Simulation summary

When Nb$_{6}$CoRh intermetallic in Pm$\bar{3}$, no. 200 is calculated with DFT-PBEsol, the mean density of states in a window of roughly ±0.4 eV centred on E$_{F}$ is 0.976 states/eV per atom, the G$_{H}$ is 90.68 GPa, the Hill Young's modulus E$_{H}$ is 238.3 GPa, the maximum phonon frequency at Γ (simulation cell) is 307.5 cm⁻¹, the ΔH$_{mix}$ relative to Nb$_{3}$Rh (Pm$\bar{3}$n) and Nb$_{3}$Co (Pm$\bar{3}$n) is 3.811 meV/atom and the Poisson's ratio from the Hill-averaged bulk and shear moduli is 0.314.
When a (001)-oriented surface of WPd$_{4}$ intermetallic in I4/m, no. 87 (thickness t = 3.8 Å) is calculated with DFT-r2SCAN, the E$_{vac}$ − E$_{F}$ is 5.02 eV.
We ran DFT-PBEsol on ordered HgSe$_{0.2}$Te$_{0.8}$ in I$\bar{4}$, no. 82 and found that its E$_{form}$ is -0.15 eV atom⁻¹.
When the point defect Al$_\text{B}$ in hexagonal vanadium diboride (1-in-16 replacement) is calculated with N12, the mean density of states in a window of roughly ±0.4 eV centred on E$_{F}$ is 0.424 states/eV per atom.
When the point defect Se$_\text{O}$ (next to 2 Si) in Bi$_{2}$Si$_{3}$O$_{9}$ in P6$_{3}$/m, no. 176 (1-in-18 replacement) is calculated with LMBJ, the calculated largest spacing between adjacent energy levels near the Fermi level is 4.456 eV and the calculated HOMO-LUMO gap is 4.456 eV.
We ran DFT-r2SCAN on the point defect P$_\text{O}$ in strontium zinc oxide in R$\bar{3}$m, no. 166 (1-in-14 replacement) and found that its cell length a is 3.849 Å, its lattice constant c is 18.31 Å, its avg. dopant–NN distance is 2.083 Å and its volume change per atom is 3.628 %.
When the point defect Bi$_\text{Ru}$ in B2 RuV (1-in-16 replacement) is calculated with DFT-r2SCAN, the ΔE$_{sub}$ is 3.40 eV.
We ran DFT-PBEsol on the point defect Pt$_\text{Rh}$ in SrRhNiGa$_{2}$ intermetallic in I$\bar{4}$m2, no. 119 (1-in-5 replacement) and found that its ΔE$_{sub}$ is -0.35 eV.